DFT results

Formula	Symmetry	System	Theory	Calculated widest gap near the Fermi level [eV]	Calculated gap between filled and empty levels [eV]
Sr<sub>2</sub>CdO<sub>3</sub>	Imm2	Hg atom occupying a Cd lattice site (Hg<sub>Cd</sub>), 1 in 5	optB88-vdW	1.411	1.411